Simulation summary

Within harmonic transition-state theory on RPBE//rev-vdW-DF2, the reaction Ta(HN(CH3)2)(N(CH3)2)4N* → Ta(N(CH3)2)4N* + HN(CH3)2* on N-terminated ε-TaN(10-11) is found to have a log10 of the forward rate coefficient in s⁻¹ at 200 °C of 8.2, a log10 of the forward rate coefficient in s⁻¹ at 300 °C of 8.9, a log10 of the forward rate coefficient in s⁻¹ at 400 °C of 9.4 and a log10 k_b (s⁻¹ per site, unit coverages) at 300 °C of -14.4. the reaction SiH2OC(CH3)(CHC(CH3)(O))* → acac* + SiH2* on Mo(111) (acac: acetylacetonate) was studied in harmonic transition-state theory on optB88-vdW//rev-vdW-DF2 (remark: the same calculation in rev-vdW-DF2 missed its lab check on barriers; the barrier may be too low, as DFT didn't follow the whole path), where its log10 of the forward rate coefficient in s⁻¹ at 200 °C equals 8.5, its log10 of the forward rate coefficient in s⁻¹ at 300 °C equals 9.3, its log10 of the forward rate coefficient in s⁻¹ at 400 °C equals 9.9 and its log10 k_b (s⁻¹ per site, unit coverages) at 300 °C equals 4.8.